Computed values

Task: estimate the DFT-HSE06 result for a Si vacancy with added H near the interface of Si3N4 on Si(001) (1.2 Å into the Si from interface 1) (remark: one site in one model; includes a wider rearrangement of the stack; the carrier is trapped on other atoms nearby; not checked against measurements).
Answer: binding energy (positive if bound) relative to interstitial H 8.5 Å into the Si (Fermi level at mid-gap of Si) 3.06 eV and binding energy (positive if bound) relative to interstitial H 8.5 Å into the Si (Fermi level at the CBM of Si) 2.98 eV